[DFT-r2SCAN] Zr4MnPd3 in No. 123: stiffness matrix element C11 = 154 GPa, stiffness matrix element C12 = 103 GPa, stiffness matrix element C13 = 113 GPa, stiffness matrix element C33 = 149 GPa, stiffness matrix element C44 = 40.3 GPa, stiffness matrix element C66 = 38.3 GPa